First-principles data

When anatase TiO₂ with 1 Ti replaced by Sn in a supercell of 8 formula units ((101) film at 0% biaxial strain, space group P-42m) is calculated with r²SCAN+rVV10 (remark: not checked against measurements), the O character of the VBM is 0.97 and the normalized projection of the CBM onto Ti atoms is 0.98.
When Ti-site-substituted SrTiO₃ in the perovskite structure (1 Hf per 4 f.u.) ((110) film at +2% biaxial strain, space group P1) is calculated with r²SCAN+rVV10 (remark: not checked against measurements; for one orientation of the dopants), the O character of the VBM is 0.98, the normalized projection of the CBM onto Ti atoms is 0.90 and the normalized projection of the CBM onto O atoms is 0.08.
When Y-doped, O-deficient anatase TiO₂ (2 Y_Ti + 1 V_O in 12 f.u.) (lowest arrangement found, stress-free, space group P1) is calculated with r²SCAN+rVV10 (remark: not checked against measurements), the O character of the VBM is 0.94, the normalized projection of the CBM onto Ti atoms is 0.92 and the normalized projection of the CBM onto O atoms is 0.07.
When Ti-site-substituted SrTiO₃ in the perovskite structure (6 Hf per 8 f.u.) (one quasi-random cell, stress-free, space group P21) is calculated with r²SCAN+rVV10 (remark: not checked against measurements), the O character of the VBM is 0.96, the normalized projection of the CBM onto Ti atoms is 0.76, the normalized projection of the CBM onto Hf atoms is 0.13 and the normalized projection of the CBM onto O atoms is 0.09.